When Sr<sub>2</sub>Pb (Fm-3m) is calculated with HLE16, the hole mass (harmonic mean over directions) is 0.681 m_e. When CuGa<sub>3</sub>P<sub>2</sub>S<sub>2</sub> (P-4m2) is calculated with r2SCAN meta-GGA, the hole mass (harmonic mean over directions) is 0.435 m_e.